Calculated properties

Calculations on Ag3SnF7 (Cm, no. 8) with r²SCAN (remark: without LO-TO splitting) yield a top zone-centre optical mode of 529 1/cm. Calculations on Ti2ZnIn (P4/mmm) with PBEsol yield a θD from the mean sound velocity of 362.6 K. With PBEsol, we obtain for ScTiCu4Al2 (P4/mmm, no. 123) (remark: without LO-TO splitting) a top zone-centre optical mode of 325 1/cm. With HISS, we obtain for BeZnSnPbP4 (I-4, no. 82) (in the BeZnSnPbAs4 lattice) a theoretical energy gap of 1.1 eV. Calculations on CaAg2La (Immm, no. 71) with r²SCAN yield a DOS within ~0.4 eV of EF of 0.700 states/eV per atom and a max. Γ phonon freq. (computed cell) of 166.1 1/cm. With PET-OMat-S (machine-learned potential), we obtain for TiPtNi2 (P4/mmm, no. 123) a volume of 13 Å3/atom. Calculations on TiAg2 (Cmcm, no. 63) with AM05 (remark: not the ground state; doubtful: it includes the strain energy of another functional's geometry) yield a formation enthalpy of 0.0 eV per atom. Calculations on Hf2GeN4 (I-42d, no. 122) (+2.4% uniaxial deformation along [001], cell otherwise fixed) with DD-RSH-CAM yield a theoretical direct band gap of 3.249 eV. With DD-r²SCANH, we obtain for Rb2ZnO2 (I4/mmm, no. 139) a theoretical energy gap of 5.0 eV. With HSE12s, we obtain for Ta2Pt (I4/mmm, no. 139) (remark: without LO-TO splitting) a top zone-centre optical mode of 179 1/cm. Calculations on Hf4TiS6Se4 (P3m1, no. 156) (uniaxially strained by +1% along [1-100]) with HSE06+D3(BJ) yield a theoretical direct band gap of 0.942 eV, a strain energy per atom of 0.934 meV atom⁻¹ and a σ (uniaxial, tension positive) of 1.385 GPa. With r²SCAN+rVV10, we obtain for Hf2AgGa (Fm-3m, no. 225) a DOS within ~0.2 eV of EF of 0.376 states/eV per atom and a mean Fermi speed of 2.581 10⁵ m/s.